{"compound": "LiLaMo2O8", "space_group": "I-4, No. 82", "method": "PBE", "remark": "doubtful", "m_e* [mₑ]": 3.78}
{"compound": "LaSc2AlO6", "space_group": "Pmn21", "method": "r2SCAN", "m_e* [mₑ]": 1.91}
{"compound": "Sn5MgO6", "space_group": "P4mm, No. 99", "system": "biaxially strained by +1.6% in the (001) plane", "method": "LAK", "m_e* [mₑ]": 0.38}
{"compound": "4H-SiC", "system": "biaxially strained by -1.5% in the (10-10) plane", "method": "GFN1-xTB (tight binding)", "m_e* [mₑ]": 0.54, "experiment": "unstrained SiC (4H, P63mc): electron mass 0.36 m_e (conductivity)"}
{"compound": "Cs6AuCuO2", "space_group": "P-6m2, No. 187", "method": "PBE+D3", "m_e* [mₑ]": 0.47}
{"compound": "KLaTi2O6", "space_group": "Amm2, No. 38", "system": "[100]–[001] shear strain: +1.12%", "method": "PBEsol+U", "m_e* [mₑ]": 1.03}
{"compound": "BaPbSn2O6", "space_group": "P4/mmm, No. 123", "system": "[100]–[001] shear strain: +2.4%", "method": "PBEsol", "m_e* [mₑ]": 0.22}
{"compound": "InGaAl2O6", "space_group": "R3", "system": "-3.6% biaxial strain in the (10-10) plane", "method": "PBEsol", "m_e* [mₑ]": 0.32}